Calculated properties

| crystal | system | functional | remark | quadrupole coupling C_Q of ¹⁷O [MHz] |
|---|---|---|---|---|
| a-InGaZnO4 at a low density of 5.24 g/cm³ | O atom (bonded to 3 In and 1 Zn at 2.07 to 2.25 Å), no defects, quench #3 | LAK on r2SCAN geometries | such values missed their lab check; a learned potential made the glass | -2.74 |